DFT results

When NbRuP [Pnma, No. 62] (relaxed using the r2SCAN functional, b the shortest axis and c the longest) is calculated with PBEsol + Boltzmann transport with a constant mean free path (remark: not checked against measurements), the orbital magnetoresistance with the field perpendicular to the current (three-axis average, field × mean free path = 100 T nm) is 2.1 %, the orbital magnetoresistance with the field perpendicular to the current (three-axis average, field × mean free path = 1000 T nm) is 69 %, the orbital contribution to the longitudinal magnetoresistance at Bλ = 100 T nm, averaged over x, y and z is 0.75 % and the orbital contribution to the longitudinal magnetoresistance at Bλ = 1000 T nm, averaged over x, y and z is 12 %.
When aluminum-doped HfO$_2$ in the polar Pca2_1 phase, Al on 6.25% of cation sites with compensating V_O on 1.56% of O sites ((001) epitaxial film, biaxial strain of -1%, alloy modelled by one Hf$_{30}$Al$_2$O$_{63}$ SQS, spatially uniform switching where the spacer layers turn polar and the polar layers turn into spacers) is calculated with LDA (remark: the same calculation in r2SCAN+rVV10 missed its lab check; real films switch at far lower fields), the E$_c$,int from the path's maximum slope, forward direction is 10.7 MV/cm and the backward intrinsic coercive field (maximum-slope estimate from the switching path) is 8.5 MV/cm.
We ran one-shot HSE06 on r2SCAN+rVV10 orbitals and geometries on a free-standing (01-12) film of 8 cation layers cut from α (corundum, R-3c) Al2O3 (indexed on a 4.8 × 4.8 × 13.0 Å cell, with 1 HCl taken up on each face per 24 Å² cell) (remark: not checked against measurements; sensitive to the arrangement of H; the k-mesh can miss a band edge) and found that its two-surface average ionization energy (IE) is 9.25 eV, its electron affinity averaged over both surfaces is 2.62 eV and its calculated band gap E$_g$ (counting any surface states) is 6.63 eV.
When the reaction Si-O + HF → Si-F + H-O of one molecule with one Si-O bond in a-Si$_2$N$_2$O (in the product state for one 1.63 Å bond selected for its low-energy transition state, attacked Si coordinated to 3 O and 1 N, leaving O to 2 Si at 122° to that bond) is calculated with r2SCAN+rVV10 (remark: a learned potential made the glass; the attacked bond doesn't fully break), the Si–O distance (attacked atom to leaving atom) is 1.94 Å, the distance between the attacked Si and the F of the molecule is 1.63 Å, the distance between the F of the molecule and the transferred H is 2.13 Å and the distance between the leaving O and the transferred H is 0.99 Å.
We ran r2SCAN+rVV10//rev-vdW-DF2 on the reaction SiClI2* → SiClI* + I* on Si-terminated ZrSi2(021) (axes c < a < b) (remark: the same calculation in rev-vdW-DF2 missed its lab check) and found that its activation energy (E$_a$) relative to the adsorbed reactant state is 0.35 eV.
When the gas-phase DEA channel RhO(OH) + e⁻ → RhO⁻ + OH is calculated with r2SCAN-D4//ωB97X-D3(BJ) (remark: not checked against measurements), the E$_{th}$ (thermochemical, 0 K) is 1.75 eV.
We ran rev-vdW-DF2 on the surface reaction Al(CH$_3$)(ads) + H(ads) → Al(ads) + CH$_4$(ads) on Ru(0001) and found that its Al-C bond length in the transition state (breaking bond) is 2.16 Å, its C-H bond length in the transition state (forming bond) is 1.47 Å, its magnitude of the imaginary vibrational wavenumber at the saddle point, slab kept rigid is 1331 1/cm, its transition-state net Bader charge of the adsorbate is 1.11 e and its change in forward activation energy on including zero-point energy is -0.03 eV.
We ran r2SCAN+rVV10 on an unsupported 3-cation-layer (001) slab cleaved from ferroelectric o-HfO$_2$ (Pca21) (P$_s$ along c, 1 × (OH⁻ on the + face, H⁺ on the − face) adsorbed per cell of area 26 Å²) (remark: not checked against measurements) and found that its cation sublattice layer spacing L1–L2 (L1 at the positive face of the polarization P) is 2.433 Å and its cation sublattice layer spacing L2–L3 (L1 at the positive face of the polarization P) is 2.466 Å.
When the reaction CH2OH* → CH2* + OH* on Si/Ti-terminated Ti5Si3(0001) is calculated with r2SCAN+rVV10//rev-vdW-DF2 (remark: the same calculation in rev-vdW-DF2 missed its lab check; run without spin, with rev-vdW-DF2's change with spin added; the program warned about an electronic state), the activation energy (E$_a$) relative to the adsorbed reactant state is 0.17 eV.
When the point defect Fe$_\text{i}$ in 4H-SiC [P6$_3$mc, No. 186] (4H polytype, charge +1, spin 3/2, about C3v symmetry, nucleus: C with 4 Si at 1.86 to 2.01 Å and 1 Fe at 2.09 Å, 2.09 Å from the atom with the most spin, mean of 3 alike) is calculated with HSE06, the isotropic HFCC for ¹³C is 4.67 MHz, the anisotropic ¹³C HFC A$_{aniso}$ (A∥ = A$_{iso}$ + 2A_aniso) is 1.40 MHz, the N↑ − N↓ in the atom's Voronoi cell is 0.035 electrons, the net s-electron spin within the atom's projector augmented-wave sphere is 0.002 electrons and the local p-channel spin population (PAW-sphere projection) is 0.014 electrons.
We ran HSE06 on H-decorated O vacancy near the interface of amorphous HfO$_2$ on amorphous SiO$_2$ (a-HfO$_2$ side of interface 1, d = 0.3 Å) (remark: one site in one model; a metastable level; its depth differs with its charge; this method missed its lab check) and found that its (0/-1) charge transition level above the a-HfO$_2$ VBM is 3.16 eV.
When an isolated pair of neutral Cr and W atoms (lowest electronic state found, relative to the separate atoms) is calculated with scalar-relativistic LDA (remark: not checked against measurements; lacks spin-orbit coupling, which matters here), the interaction potential at an internuclear distance of 1.6 Å is -3.195 eV, the interaction potential at an internuclear distance of 1.8 Å is -4.819 eV and the interaction potential at an internuclear distance of 2 Å is -4.343 eV.
We ran r²SCAN on an O atom (bonded to 1 In, 1 Ga and 2 Zn; 2.79 Å from the defect) at interstitial H (charge +1; as a hydroxyl; nearest metals Zn at 2.3 Å, In at 2.5 Å, Zn at 2.8 Å, In at 2.9 Å and Zn at 3.1 Å) in a-InGaZnO$_4$ cooled at a rate of 270 × 10¹² K/s (remark: such values missed their lab check; a learned potential made the glass) and found that its C_Q (e²qQ/h) of ¹⁷O is 2.36 MHz and its quadrupolar asymmetry parameter η$_Q$ is 0.85.
We ran RPBE//rev-vdW-DF2 on SiCl(ads) + H(ads) → HCl(ads) + Si(ads) on Si-terminated tetragonal WSi$_2$(112) (remark: not checked against measurements) and found that its surface reaction energy ΔE, each adsorbate in its own cell is 1.23 eV.
When gas-phase negative ion formation via e⁻ + WF$_5$ → WF$_4$ + F⁻ is calculated with r2SCAN-D4//ωB97X-D3(BJ) (remark: not checked against measurements), the E$_{th}$ (thermochemical, 0 K) is 1.59 eV.
When hcp Re [P63/mmc] is calculated with RPBE + Boltzmann transport with electron-phonon scattering (remark: the same calculation in r2SCAN missed its lab check on Hall coefficients for a constant mean free path; the lattice has imaginary phonons at 295 K in one or more functionals), the initial slope dρ_H/dB of the ordinary Hall resistivity for B ∥ a at 295 K (negative if electron-like) is 2.04 ×10⁻¹⁰ m³/C, the initial slope dρ_H/dB of the ordinary Hall resistivity at 295 K for B ∥ c (negative if electron-like) is 2.52 ×10⁻¹⁰ m³/C, the ordinary ⟨R$_H$⟩ (295 K, B → 0, orientation average) is 2.20 ×10⁻¹⁰ m³/C and the phonon-limited Hall mobility at 295 K from direction-averaged transport coefficients is 15 cm²/Vs.
We ran r²SCAN on an O atom (bonded to 2 In and 2 Ga; 3.30 Å from the defect) at an O vacancy (charge 0; the missing O was bonded to 1 In and 2 Ga; nearest metals Ga at 1.4 Å, Ga at 1.6 Å, In at 2.6 Å, In at 3.8 Å and In at 3.9 Å) in amorphous In-Ga-O with In:Ga = 1:1 (remark: such values missed their lab check; a learned potential made the glass) and found that its C_Q (e²qQ/h) of ¹⁷O is -3.05 MHz and its quadrupolar asymmetry parameter η$_Q$ is 0.75.
We ran scalar-relativistic r2SCAN on the Li–Ag pair (neutral atoms, isolated) (lowest-energy electronic solution found) and found that its energy gap between the two lowest electronic configurations found at 0.8 Å is 0.44 eV and its energy gap between the two lowest electronic configurations found at 0.9 Å is 0.69 eV.
We ran r2SCAN + harmonic transition-state theory on regular Ga–O bond near the interface between amorphous InGaZnO$_4$ and amorphous Al$_2$O$_3$ on top of it (1.1 Å into the amorphous InGaZnO4 from interface 2, total charge 0, reaction: Ga-O + H2 → Ga-H + H-O) (remark: one path at one site in one model; may include a change elsewhere in the stack; the bonds that change differ from those named; only H's modes are counted; no tunnelling; not checked against measurements) and found that its forward-rate isotope ratio, H over D, at T = 125 °C is 2.3, its forward-rate isotope ratio, H over D, at T = 400 °C is 2.0, its k$_H$/k$_D$ for the reverse reaction at 125 °C is 2.6 and its k$_H$/k$_D$ for the reverse reaction at 400 °C is 1.9.
When the reaction Al* + F* + Si(CH3)3(OCH3)(g) → Al(OCH3)* + SiF(CH3)3(g) at a top Al atom (originally bonded to 4 F and 2 O) on amorphous AlOF (restructured surface, 1.39 nm² supercell) is calculated with r2SCAN+rVV10 (remark: not checked against measurements; one site of one small amorphous model), the ligand uptake energy (negative = exothermic) is -0.46 eV.
When the gas-phase dissociative electron attachment e⁻ + Si(NMe2)3(NEtMe) → Si(NMe2)2(NEtMe) + NMe2⁻ is calculated with ωB97M-V//ωB97X-D3(BJ) (remark: not checked against measurements), the E$_{th}$ (thermochemical, 0 K) is 3.87 eV.
We ran LDA on rutile TiO2 ((110) film strained 25% of the way to the lattice of RhO2, space group Cmmm, the ideal rutile cell's axes a ≤ b, single domain at 0 K and fixed strain) (remark: the same calculation in r2SCAN+rVV10 missed its lab check; undoped rutile TiO2 comes out much too soft) and found that its average static dielectric constant is 342, its static out-of-plane permittivity is 274, its total (electronic + ionic) dielectric constant along a is 235, its b-axis static k value is 235 and its zero-frequency relative permittivity for E ∥ c is 560.
When one titanium atom replacing silicon 4.2 Å into CsCl-type RuSi from the (110) facet terminated by ruthenium and silicon is calculated with r2SCAN+rVV10 on rescaled rev-vdW-DF2 geometries (remark: the same calculation in rev-vdW-DF2 missed its lab check on pure metals), the substitution energy E$_{sub}$ (Ti on the Si site, elemental solid reference states) is -1.09 eV.
When AuAl [P2$_1$/m, No. 11] (0.2 at.% excess Au, monoclinic angle β = 92°) is calculated with r2SCAN + transition-state theory with r2SCAN vibrations (remark: this method missed its lab check on diffusion in compounds; a lower path may exist), the local Arrhenius slope at 300 °C, as an activation energy, of the net-transport (not tracer) diffusivity of Au in the b direction is 0.82 eV, the log10 D_Au (cm²/s) at 100 °C, ∥ b, net transport, not tracer is -17.0, the log10 D_Au (cm²/s) at 300 °C, ∥ b, net transport, not tracer is -13.1, the log10 D_Au (cm²/s) at 400 °C, ∥ b, net transport, not tracer is -12.0, the D$_0$ of Au for net transport (not tracer), ∥ b is 1e-06 cm²/s and the b-axis diffusion activation volume of Au for net transport, not tracer diffusion is 0.64 atomic volumes.
We ran ωB97X-D3(BJ) on gaseous HfCl2(OiPr)⁻ (singlet, anion of: dichloro(isopropoxo)hafnium) and found that its ZPE is 2.708 eV.
When wurtzite-type GaN with zinc substituted on 16.7% and zirconium on 16.7% of the cation sites ((0001) thin film under +2% biaxial strain, one quasirandom Ga$_{32}$Zn$_8$Zr$_8$N$_{48}$ supercell) is calculated with r²SCAN (remark: the same calculation in HSE06 missed its lab check), the calculated band gap E$_g$ (counting any defect levels) is 1.70 eV.
We ran rev-vdW-DF2//r2SCAN+rVV10 on the reaction O(surface) + F2(g) → 2 F(surface) + 1/2 O2(g) on α-cristobalite SiO$_2$(101) precovered with 4.9 F/nm², with 1.8 O/nm² each then replaced by 2 F (1.63 nm² surface cell) (remark: not checked against measurements) and found that its coverage-averaged reaction energy, 0 → this coverage is -3.64 eV.
When (cyclopentadienyl)tris(dimethylamido)hafnium adsorbed on a full inhibitor layer of benzenethiol (bound by PhSH + NH2* → C6H5S* + NH3; 3.4 per nm²), less one molecule per cell, on amorphous Si$_3$N$_4$ film surface with NH$_2$ and NH site densities of 4.3 and 4.3 nm⁻², respectively (1.16 nm² slab cell, gas phase at 10 Pa) is calculated with transition-state theory on rev-vdW-DF2//r2SCAN+rVV10 (remark: not checked against measurements; one patch of a glass that a learned potential made; the slab has a lower form; with estimated vibrations), the log10 of the fractional coverage of physisorbed or chemisorbed intact molecules in equilibrium with the gas at 250 °C, not counting reactions is -8.6.
We ran r2SCAN-D4//ωB97X-D3(BJ) on the gas-phase dissociative electron attachment e⁻ + BCl2(OMe) → BCl(OMe) + Cl⁻ (remark: not checked against measurements) and found that its E$_{th}$ (thermochemical, 0 K) is 1.45 eV.
When interstitial H in amorphous In-Ga-Sn-Zn oxide (In:Ga:Sn:Zn = 2:1:1:2) (defect charge -1, hydroxyl bridging Ga and Zn via its O, with bonds of 1.91 and 2.13 Å respectively, H to next O 1.88 Å) is calculated with r²SCAN (remark: a learned potential made the glass; this method's wavenumbers just missed their lab check), the O-H stretching frequency in the harmonic approximation is 3602 1/cm, the O–H bond length is 0.971 Å and the QTAIM charge of H is 0.61 e.
We ran rev-vdW-DF2//r2SCAN+rVV10 on the reaction RuO4 → RuO3* + O* at a full inhibitor layer of 1,2,4-triazole (bound by triazole → C2H2N3* + ½ H2; 5.6 per nm²) on TiN(100) (clean surface) (1.78 nm² supercell) (remark: not checked against measurements; from a constrained structure, not a true saddle; the top may be a constrained point on the way into the layer) and found that its transition-state level, with the zero of energy at the separated reactants is 1.27 eV and its shift of the transition-state energy by the inhibitor, inhibited less uninhibited surface, each at its best site is 6.89 eV.
We ran HSE06 on an O vacancy with added F near the interface of amorphous HfO2 on amorphous InGaZnO4 (1.0 Å into the amorphous InGaZnO4 from interface 1) (remark: one site in one model; includes a wider rearrangement of the stack; a lower structure may be missing; not checked against measurements) and found that its F dissociation energy to interstitial F 5.0 Å into a-InGaZnO$_4$, E$_F$ at the VBM of a-InGaZnO$_4$ is 1.05 eV, its energy to release F to an interstitial site 5.0 Å into amorphous InGaZnO$_4$, Fermi level at mid-gap of amorphous InGaZnO$_4$ is 1.05 eV and its binding energy of F relative to interstitial F at 5.0 Å into the amorphous InGaZnO$_4$, positive for bound, E$_F$ at the a-InGaZnO$_4$ CBM is 1.05 eV.